LiIr$_{2}$B$_{2}$ (I4/mmm) by DFT-r2SCAN => volumetric mass density 11.98 g/cm3, energy relative to competing phases 94 meV atom⁻¹, cohesive energy of the solid 6.00 eV per atom, DOS at the Fermi level 0.42 per eV per atom
KGeCl$_{3}$ (P2$_{1}$2$_{1}$2$_{1}$) by r2SCAN+rVV10 => ΔE$_{f}$ -1.54 eV per atom
LiBF$_{4}$ (R$\bar{3}$) by r2SCAN+rVV10 => bulk modulus B 8 GPa
Eu$_{2}$C$_{6}$SF (P3m1) by DFT-r2SCAN => atomic volume 13.5 Å3/atom
ThI2Cl2 (C2/m) by r2SCAN+rVV10 => atomic volume 37.8 Å3/atom
BaIr$_{2}$As$_{2}$ (I4/mmm) by DFT-r2SCAN => ΔE$_{f}$ -0.75 eV per atom
KIn$_{4}$Cl$_{5}$ (Immm) by r2SCAN+rVV10 => atomic volume 31.3 Å3/atom
TlRa2PaO6 (C2/m) by DFT-HSE06 => calculated bandgap 3.96 eV
Zr$_{3}$B$_{2}$ (P6$_{3}$/mmc) by DFT-r2SCAN => volumetric mass density 6.28 g/cm3, energy relative to competing phases 34 meV atom⁻¹, cohesive energy of the solid 6.49 eV per atom, DOS at the Fermi level 0.48 per eV per atom
tetragonal BaWO$_{4}$ by PBE0 => magnetic moment per atom 0.00 μB/atom
RbIrF$_{4}$ (C2/c) by DFT-HSE06 => calculated bandgap 3.22 eV
ErRh3B2 (P6/mmm) by DFT-PBE => bulk modulus B 215 GPa
LuTaO$_{4}$ (P2$_{1}$2$_{1}$2) by r2SCANh => calculated bandgap 4.57 eV
ZnSi(OH)$_{6}$ (R3) by DFT-r2SCAN => calculated bandgap 5.19 eV
BiFeO$_{3}$ (Cc) by DFT-r2SCAN => magnetic moment per atom 0.00 μB/atom; vs experiment: BiFeO3 (perovskite): saturation moment per atom 0.01 μB (in a saturating field, 5 K, weak ferromagnetism of canted antiferromagnet, epitaxial film, SQUID magnetometry)
orthorhombic SnSe (Pnma) by DD-RSH-CAM with spin-orbit coupling => offset of the lowest direct gap above the band gap calculated with DD-RSH-CAM 0.24 eV